Simulation summary

[ωB97X-D3(BJ)] vapor-phase conversion of AlH(CH3)2 and BBr3 into AlH(CH3)Br and BBr2CH3 by exchange of ligands: activation entropy at 298 K and 1 bar (from separated reactants, singlet path) = -180.3 J/(mol K), zero-point contribution to the activation enthalpy (from separated reactants, singlet path) = 6.0 kJ/mol